Compound, System, Theory, Remark, Activation barrier from the separately adsorbed reactants [eV]
reaction Ru(Me-amd)2(CO)2* + H* → Ru(Me-amd)(CO)2* + HMe-amd* on Ru(10-11), "HMe-amd: N,N'-dimethylacetamidine, Me-amd: N,N'-dimethylacetamidinate", optB88-vdW//rev-vdW-DF2, "the same calculation in rev-vdW-DF2 missed its lab check; the saddle is only one stage's, and another may be higher; DFT didn't follow the whole path", 1.67
reaction of adsorbed N(CH3)2 with adsorbed H2O to form adsorbed HN(CH3)2 and OH on Mo(110), -, r2SCAN+rVV10//rev-vdW-DF2, the same calculation in rev-vdW-DF2 missed its lab check, 0.46